DFT results

compound  symmetry  system  functional  isotropic ¹³C hyperfine coupling constant [MHz]  ¹³C anisotropic hyperfine parameter b (A∥ = a + 2b) [MHz]  N↑ − N↓ in the atom's Voronoi cell [electrons]
4H-SiC  P63mc  Ni on Si's site, 4H polytype, charge +1, spin 1/2, on the hexagonal site of Si, about Cs symmetry, nucleus: C with 3 Si at 1.90 to 1.91 Å and 1 Ni at 1.93 Å, 1.93 Å from the atom with the most spin  DD-PBE0 on HSE06 geometries  -1.51  -3.87  -0.003